Simulation summary

Formula, System, Method, Remark, Quadrupole coupling C_Q of ¹⁷O [MHz], Field-gradient asymmetry η
amorphous InGaZnO4, "O atom (bonded to 3 Ga; 2.64 Å from the defect) at an O vacancy (charge +2; the missing O was bonded to 1 In, 2 Ga and 1 Zn; nearest metals Ga at 2.3 Å, In at 2.4 Å, Ga at 2.5 Å, Ga at 2.8 Å and Zn at 2.9 Å)", DFT-r2SCAN, such values missed their lab check; a learned potential made the glass, 5.86, 0.19